Crystal & Space group & Functional & ΔE_f [eV per atom] \\
\hline
NaMoC3 & Pm-3m & LDA & 1.6 \\